First-principles data

With PBEsol on HSE06 geometries, we obtain for the O-vacancy pair (Oᵢ–V_Si) in Si (silicon) (charge -1, spin 1/2, about C2v symmetry, nucleus: Si with 3 Si at 2.33 to 2.38 Å, with the most spin, mean of 2 alike) (remark: the isotropic part lacks core polarization) a ²⁹Si isotropic hyperfine coupling constant of -293 MHz and an anisotropic HF interaction constant b for ²⁹Si (defined by A∥ = a + 2b) of -18.6 MHz.
Calculations on F on C's site next to a vacancy of C in 4H-SiC (space group P63mc) (4H polytype, charge +2, spin 1/2, on the quasi-cubic site of C and the quasi-cubic site of C, about C1 symmetry, nucleus: Si with 3 C at 1.87 to 1.90 Å and 1 Si at 2.65 Å, with the most spin) with HSE06 (remark: the isotropic part lacks core polarization) yield a ²⁹Si isotropic hyperfine coupling constant of -248 MHz and an anisotropic HF interaction constant b for ²⁹Si (defined by A∥ = a + 2b) of -34.2 MHz.
Calculations on the H-vacancy pair (Hᵢ–V_Si) in α-quartz silicon dioxide (charge 0, spin 1/2, about C1 symmetry, nucleus: Si with 4 O at 1.60 to 1.61 Å, 4.09 Å from the atom with the most spin) with HSE06 (remark: the isotropic part lacks core polarization) yield a ²⁹Si isotropic hyperfine coupling constant of -0.35 MHz and an anisotropic HF interaction constant b for ²⁹Si (defined by A∥ = a + 2b) of -0.24 MHz.
With PBEsol on HSE06 geometries, we obtain for C on N's site next to interstitial O in beta-Si3N4 (space group P63/m) (charge +2, spin 1/2, on the N site with 3 Si at a mean 1.73 Å, about C1 symmetry, nucleus: Si with 3 N at 1.67 to 1.70 Å and 1 O at 1.78 Å, 2.62 Å from the atom with the most spin) (remark: the isotropic part lacks core polarization) a ²⁹Si isotropic hyperfine coupling constant of -33.8 MHz and an anisotropic HF interaction constant b for ²⁹Si (defined by A∥ = a + 2b) of -2.70 MHz.